Within r²SCAN+rVV10, BeHgMgS₃ (Imm2, #44) (-4.5% (001) biaxial strain) is found to have a cell volume per atom of 19.6 Å³/atom.
Within evGW@r²SCAN, Li₃Cs₃P₂ (R3̄m, #166) (at the lattice parameters of Cs₃Li₃As₂) is found to have a calculated electronic band gap of 2.47 eV.
Within HSE06, AgLaCs₂Br₆ (Fm3̄m, #225) is found to have a formation energy per atom of -1.84 eV per atom.
AlPtHf (P6₃/mmc, #194) was studied in PBEsol, where its average DOS within approximately ±0.2 eV of the Fermi level equals 0.591 states/eV per atom, its Hill-averaged shear modulus G_H equals 59.47 GPa, its VRH Young's modulus equals 159.6 GPa, its second-order elastic constant C11 equals 304.5 GPa, its second-order elastic constant C12 equals 132.6 GPa and its second-order elastic constant C13 equals 125.8 GPa.
CaNaRb₂F₆ (Fm3̄m, #225) was studied in PET-MAD-S 1.6 (machine-learned potential), where its Hill-averaged shear modulus G_H equals 14.38 GPa, its VRH Young's modulus equals 38.04 GPa, its second-order elastic constant C11 equals 69.95 GPa, its second-order elastic constant C12 equals 18.68 GPa, its second-order elastic constant C44 equals 9.56 GPa and its Hill-averaged Poisson ratio equals 0.323.
TiNbAl (P63/mmc) (+1.2% shear strain between [11-20] and [1-100]) was studied in MACE-MPA-0 (machine-learned potential), where its E_strain equals 0.550 meV atom⁻¹ and its shear stress equals 0.874 GPa.
Within optB88-vdW, RhLaLi₂O₄ (P2/m, #10) (remark: doubtful) is found to have an electron band mass of 1.68 m₀.
Within HSE06, beta-Be₃N₂ (+2.4% (0001) biaxial strain) is found to have a lattice strain Δd/d_0 of the (0001) planes of -0.823 %.